Calculated properties

Within ωB97X-D3(BJ), the reactant adduct in the vapor-phase protolysis step Ti(OH)2Br2 + H2O → Ti(OH)3Br + HBr (spin-zero state) is found to have a H–Br distance (bond formed in the reaction) of 2.61 angstrom and a Mayer bond index of the H-Br bond that the reaction creates of 0.04.
A C atom (in C9H21O3Ti; bonded to H, O and 2 C; one of 3 alike) of the adsorbed product of the step O-H* + Ti(OiPr)4 → O-Ti(OiPr)3* + iPrOH on amorphous HfO2 with 6.7 OH per nm² (coverage 0.84 per nm²) was studied in HSE06 ΔSCF on r2SCAN+rVV10 geometries (remark: not checked against measurements; one small patch, and a learned potential made the glass; the product may have lower forms), where its core-level C 1s binding-energy shift (relative to C bonded to H, O and 2 C in gaseous Ti(OiPr)4) equals -1.00 eV.
The reaction H2 → H* + H* (dissociative adsorption) on bare monoclinic WO3(001) (1.08 nm² cell) was studied in r2SCAN+rVV10 (remark: this method missed its lab check on barriers), where its surface reaction barrier from the adsorbed reactant, E_act equals 1.00 eV, its relative energy of the transition state (zero = separated reactants) equals 0.82 eV, its reverse reaction barrier equals 0.02 eV and its maximum uphill energy along the reaction pathway, from any state to any later one equals 1.00 eV.
The reaction Ti-O + H2 → Ti-H + H-O of one molecule with one Ti-O bond in amorphous phase of SrTiO3 (for cleavage of one typical 1.74 Å bond between the Ti under attack (bound to 5 O) and the departing O (bound to 1 Ti and 3 Sr, at 111°, 127° and 142° to that bond)) was studied in r2SCAN+rVV10 (remark: this method missed its lab check on reaction energies; a learned potential made the glass; other bonds change too; the search is unsure in glasses with a metal; reducing the cations instead may be far more favourable; the attacked bond doesn't fully break), where its ΔEr with respect to the isolated gas molecule and the empty glass host (exothermic if < 0) equals 0.74 eV.
tetragonal P42/nmc Hf0.5Zr0.5O2 with Ga and P substituting 9.38% and 9.38% of the cations, respectively (unstressed, disorder represented by a single Hf13Zr13Ga3P3O64 quasirandom cell) was studied in r2SCAN+rVV10 (remark: not checked against measurements; the tetragonal cell is distorted, and is tetragonal only on average), where its K_VRH equals 198 GPa and its arithmetic mean of the Voigt and Reuss shear moduli equals 64 GPa.
An ordered monolayer of the carboxylic acid C11H5F17O2 (R-COOH → RCOO* + ½ H2, R = 1H,1H,2H,2H-perfluorodecyl) on clean Au(111) single-crystal surface (molecular coverage 3.43 nm⁻², 1 per periodic cell) was studied in rev-vdW-DF2 (remark: without the herringbone reconstruction), where its tail gauche bond count equals 0 per cell, its average number of bonds formed with the substrate equals 2 per molecule and its mean bonding distance between oxygen in the molecule and gold in the surface equals 2.25 angstrom.
Within r2SCAN on HSE06 geometries, Cl on O's site next to Sc on Zr's site in monoclinic ZrO2 (space group P21/c) (charge -1, spin 1/2, on the O site with 3 Zr at a mean 2.09 Å, about C1 symmetry, nucleus: Zr with 7 O at 2.07 to 2.28 Å, 3.14 Å from the atom with the most spin) (remark: hardly checked against measurements for such a metal; much of the isotropic part may be the PAW potential's error; the isotropic part is numerically unsure by about 3 MHz; the orbital term is left out, and may be large; the isotropic part lacks core polarization; in a test radical the isotropic part was over 25% off the all-electron value) is found to have an isotropic component of the ⁹¹Zr hyperfine tensor of 28.6 MHz.
Br on O's site in wurtzite ZnO (space group P63mc) (charge +1, no free-carrier scattering, 1e20 defects/cm³) was studied in HSE06 (partly with r2SCAN force constants) + T-matrix and Boltzmann transport (remark: the same calculation in r2SCAN missed its lab check on dopants that give free carriers; the defect's scattering is probably a little low), where its κL (⊥ c, 300 K) equals 32.9 W/(m·K) and its c-axis lattice thermal conductivity κL at room temperature equals 34.5 W/(m·K).
An Al_Si-H_i pair in α-quartz silicon(IV) oxide (space group No. 154) (minimum-energy configuration at every charge state) was studied in HSE06 (remark: not checked against measurements), where its charge-state transition level (1+/0) referenced to the VBM equals 0.20 eV, its d(ET − EV)/dp, +1/0 level equals -5 meV/GPa and its pressure coefficient of the (+1/0) transition level relative to the conduction band, as depth below the CBM equals 110 meV/GPa.
the reaction CH3CH2CH2C* → CH3CH2CHC* + H* on Mo/Si-terminated tetragonal MoSi2(110) was studied in rev-vdW-DF2 (remark: this method missed its lab check), where its forward barrier Ea,fwd, referenced to the adsorbed reactant equals 0.64 eV.
a shorted capacitor of wurtzite Al0.67Sc0.33N (0001) on Pt(111) and under Nb-ended NbN(111) (8 cation planes thick, ordered alloy with zigzag chains of the rarer cation, fcc Pt and rock-salt NbN strained to fit the film, abrupt single-domain model, polarized toward the top interface) was studied in LDA on r2SCAN+rVV10 geometries (remark: the same calculation in HSE06 missed its lab check; the top electrode is strained by up to 5.0%; a band edge is near the Fermi level in r2SCAN+rVV10, so carriers may spill into the film), where its EC − EF at the interface that the polarisation points away from equals 1.27 eV, its φBn at the interface where P points from the film into the electrode equals 0.03 eV, its EF − EV at the interface that the polarisation points away from equals 1.10 eV and its hole Schottky barrier height with polarization pointing toward the interface equals 2.34 eV.
Within r2SCAN ΔSCF on r2SCAN+rVV10 geometries, a surface Ga atom (bonded to 3 N, and to N of the adsorbate; level with the adsorbate-free surface's top heavy atom) beside intact adsorbed SiMe3(NMe2) on clean (10-10) surface of GaN (surface coverage 1.01 nm⁻²) (remark: its lab check passed, but had no case like this; at best metastable, as a reacted form is lower) is found to have a Ga 2p3/2 BE shift from the substrate signal of 0.27 eV, an initial-state component of the Ga 2p3/2 binding energy shift with respect to the substrate line of 0.18 eV and a Ga 2p3/2 final-state shift vs. the substrate line of 0.09 eV.
the gas-phase abstraction pathway from Nb(CH3)3Cl2 + NH2 to Nb(CH2)(CH3)2Cl2 + NH3 was studied in transition-state theory with Eckart tunneling on ωB97M-V//ωB97X-D3(BJ) (remark: not checked against measurements), where its log10 k at 100 °C (high-pressure limit, k in cm³ molecule⁻¹ s⁻¹) equals -15.6, its log10 k at 200 °C (high-pressure limit, k in cm³ molecule⁻¹ s⁻¹) equals -15.0, its log10 k at 300 °C (high-pressure limit, k in cm³ molecule⁻¹ s⁻¹) equals -14.6 and its log10 k at 400 °C (high-pressure limit, k in cm³ molecule⁻¹ s⁻¹) equals -14.3.
Ar segregant at the coincidence interface between Cu(111) and β-Si3N4(0001) (solute coverage 1 atom per 0.50 nm², 9:1 coincidence cell, 0° rotation, Si3N4 strained -0.3% and -0.3%) was studied in r2SCAN (remark: this method missed its lab check; an idealized interface, with no sites tried inside the Si3N4; the conductor would break within itself first; the fracture surfaces are metastable), where its ΔW_sep per solute atom (Rice-Wang), solute on the Cu fracture surface, negative for embrittlement equals -3.79 eV and its change in work of separation per area for cleavage that leaves the solute on copper equals -1.22 J m⁻².
An O atom (neighbours Ga at 1.86 Å (which has 4 O), Ga at 1.91 Å (3 O), Zn at 1.99 Å (4 O); 2.02 Å from the defect) at an O vacancy (charge 0; the missing O was bonded to 1 Ga and 3 Zn; nearest metals Ga at 1.4 Å, Zn at 2.0 Å, Zn at 2.4 Å, Zn at 2.5 Å and Ga at 3.4 Å) in amorphous gallium-zinc oxide (1:2 Ga:Zn) was studied in LAK on r2SCAN geometries (remark: such values missed their lab check; a learned potential made the glass; includes a lasting rearrangement of the glass), where its ¹⁷O NMR quadrupolar coupling parameter C_Q equals 2.92 MHz and its quadrupolar asymmetry equals 0.41.
The As_O defect in rutile tin(IV) oxide (+3 charge state, As relaxes to an interstitial-like position next to the vacated site) was studied in r2SCAN, where its As–Sn distance for the 2nd to 3rd nearest Sn atoms among the neighbors of As and of its initial site equals 3.10 angstrom, its k_stretch(As–Sn) for the 2nd–3rd nearest Sn neighbouring As or its starting site equals 1.7 eV/Å², its d(As–O) for the 4th closest O atom among the neighbours of As and of its initial site equals 3.62 angstrom and its As–O stretching force constant for the 4th nearest O among the neighbors of As and of its initial site equals -0.1 eV/Å².
Within ωB97M-V//r2SCAN+rVV10, the reaction Ge-H* + SiH2(NEt2)2 → Ge-NEt2* + SiH3(NEt2) (ligand's swap with surface hydrogen) on Ge(100)-(2×1) with H-Ge-Ge-H surface dimers (1.28 nm² surface cell) (remark: not checked against measurements; a lower path may exist) is found to have a surface reaction barrier from the adsorbed reactant, E_act of 1.67 eV, a relative energy of the transition state (zero = separated reactants) of 0.89 eV, a reverse barrier height with respect to the products in their adsorbed state of 0.98 eV and an Ea,overall incl. desorption (largest energy increase from any state to a later one) of 1.67 eV.
Within HSE06 on r2SCAN geometries, a Zn atom (bonded to 4 O at 1.93 to 2.04 Å) (the higher in coupling of 2 such) in amorphous In-Zn oxide (In:Zn = 1:5) (defect-free, quenched sample 6) (remark: such values missed their lab check; a learned potential made the glass) is found to have a ⁶⁷Zn quadrupole coupling constant (C_Q) of 21.5 MHz.
Within PBEsol, Mo replacing W at the (114)[1-10] STGB in C11b WSi2 (one solute per 0.82 nm² of boundary area) (remark: not checked against measurements) is found to have a solute segregation energy to the energetically preferred site from a substitutional site in bulk WSi2 (negative if bound) of -0.04 eV.
Within HSE06, interstitial Pt in alpha-Al2O3 (space group R-3c) (charge +1, spin 1/2, about C1 symmetry, nucleus: O with 4 Al at 1.91 to 2.06 Å and 1 Pt at 2.23 Å, 2.23 Å from the atom with the most spin) is found to have a local p-channel spin population (PAW-sphere projection) of 0.066 electrons.
Within DD-PBE0 on HSE06 geometries, the Rh_Hf defect in HfZrO4 (hafnium zirconate) (space group No. 7) (polar orthorhombic phase, Hf and Zr in alternate (001) planes, charge 0, spin 1/2, about C1 symmetry, nucleus: Zr with 7 O at 2.08 to 2.30 Å, 3.65 Å from the atom with the most spin) is found to have a N↑ − N↓ in the atom's Voronoi cell of 0.003 electrons.
Within r2SCAN with a full core hole, an O atom (neighbours Zn at 2.05 Å (which has 5 O), In at 2.13 Å (6 O), In at 2.15 Å (6 O), In at 2.17 Å (6 O)) in amorphous indium-zinc oxide (2:1 In:Zn) (pristine, quenched model 3, 1 eV broadening, energies calibrated against the measured ZnO peak) (remark: such values missed their lab check; a learned potential made the glass) is found to have an O K-edge absorption threshold (taken at a cross-section of 0.25 Mb) of 531.68 eV, a spectral centroid Ec of the oxygen K-edge absorption in the range 528 to 548 eV of 538.36 eV, an O K-edge XANES peak energy (peak 1 of 2) of 533.1 eV and an energy of the 2nd of 2 maxima in the oxygen K-edge X-ray absorption spectrum of 540.0 eV.
Sc(MeCp)3 adsorbed on Al/Sc-terminated Al3Sc(111) precovered with 6.9 CH3 per nm² (surface cell area 2.03 nm²) was studied in RPBE//rev-vdW-DF2 (remark: the same calculation in rev-vdW-DF2 missed its lab check on clean surfaces; it binds differently on the clean surface), where its change in adsorbate binding energy from the clean surface (positive = weakened, negative = strengthened) equals 0.53 eV.
Within HSE06, a P_Si-V_Zr pair in tetragonal ZrSiO4 (zirconium(IV) silicate) (space group No. 141) (minimum-energy configuration at every charge state) (remark: not checked against measurements) is found to have a change in defect formation energy at -1.5% volumetric strain under hydrostatic deformation, charge state -1, Fermi level at the VBM of 58 meV, a change in defect formation energy at +1.5% volumetric strain under hydrostatic deformation, charge state -1, Fermi level at the VBM of -115 meV, an E_form(ε_biax = -2%) − E_form(ε_biax = 0), (001) plane, q = -1, EF = EV of -50 meV, an E_form(ε_biax = +2%) − E_form(ε_biax = 0), (001) plane, q = -1, EF = EV of -279 meV, a strain-induced shift in formation energy for the lowest-energy defect orientation, uniaxial stress along [100], -1% strain, q = -1, EF = E_VBM of -72 meV and a strain-induced shift in formation energy for the lowest-energy defect orientation, uniaxial stress along [100], +1% strain, q = -1, EF = E_VBM of -130 meV.